Computed values

| crystal | space group | case | theory | remark | result |
|---|---|---|---|---|---|
| LaCoC | P4$_{2}$/mmc | - | LDA+U | doubtful: the k-mesh, or the interpolation on it, may be too coarse | average DOS within approximately ±0.4 eV of the Fermi level 0.730 states/eV per atom |
| Ti4CdAg | Pmmn | - | PBEsol | - | average DOS within approximately ±0.4 eV of the Fermi level 0.843 states/eV per atom |
| TaNbRu4Co2 | P4/mmm | neutral Ta vacancy, 32-atom cell | r2SCAN | - | average DOS within approximately ±0.4 eV of the Fermi level 1.167 states/eV per atom |
| ZrNb2WN4 | P3m1 | Hf substituting for Nb (site 1 of 2), 1 in 8 | PBEsol | - | average DOS within approximately ±0.4 eV of the Fermi level 0.313 states/eV per atom |
| Zr$_{8}$C$_{5}$N$_{3}$ | R$\bar{3}$m | B incorporated on the C sublattice (site 2 of 3), substituted fraction x = 1/10 | PBEsol | - | average DOS within approximately ±0.4 eV of the Fermi level 0.238 states/eV per atom |
| zirconium trialuminide (ZrAl$_{3}$) | C2/m | neutral vacant Al site (site 1 of 3), calculated in a cell of 32 atoms | r2SCAN | - | average DOS within approximately ±0.4 eV of the Fermi level 0.298 states/eV per atom |
| YAu$_{6}$Al | C2/m | - | GAM | - | average DOS within approximately ±0.4 eV of the Fermi level 0.298 states/eV per atom |
| PdCuAu$_{3}$ | Cm | - | LDA | - | average DOS within approximately ±0.4 eV of the Fermi level 0.340 states/eV per atom |
| epsilon-titanium monoxide | - | Gd incorporated on the Ti sublattice (6-fold site), substituted fraction x = 1/18 | HSE06 | - | average DOS within approximately ±0.4 eV of the Fermi level 0.092 states/eV per atom; spin polarisation of the electronic states near the Fermi level 1.02 %; total spin moment per cell 6.928 Bohr magnetons; highest spin moment of any atom 6.922 Bohr magnetons |
| Au1 Ba2 N2 | P-1 | neutral V<sub>N</sub>, periodic cell with 30 atoms | r2SCAN-L | - | average DOS within approximately ±0.4 eV of the Fermi level 0.509 states/eV per atom |
| MgAu5Al | P4/mmm | neutral Au vacancy (11-fold site), 28-atom cell | HSE06 | - | average DOS within approximately ±0.4 eV of the Fermi level 0.264 states/eV per atom |
| YPd$_{7}$Si$_{2}$ | I4/mmm | neutral vacant Si site, calculated in a cell of 30 atoms | SCAN+rVV10 | - | average DOS within approximately ±0.4 eV of the Fermi level 0.279 states/eV per atom |
| Zr$_{3}$FeN | Cmcm | Al incorporated on the Fe sublattice, substituted fraction x = 1/6 | GAM | - | average DOS within approximately ±0.4 eV of the Fermi level 0.787 states/eV per atom |
| TiCoSn | P63/mmc | neutral Ti-on-Co antisite, 36-atom cell | LDA | - | average DOS within approximately ±0.4 eV of the Fermi level 0.927 states/eV per atom |
| Ti2TaNbN4 | I4/mmm | S substituting for N (next to 1 Nb, 1 Ta and 4 Ti), 1 in 20 | optB88-vdW | - | average DOS within approximately ±0.4 eV of the Fermi level 0.436 states/eV per atom |
| WFePd$_{6}$ | P4/mmm | - | TM | - | average DOS within approximately ±0.4 eV of the Fermi level 0.805 states/eV per atom; spin polarisation of the electronic states near the Fermi level -41.15 %; highest spin moment of any atom 3.297 Bohr magnetons |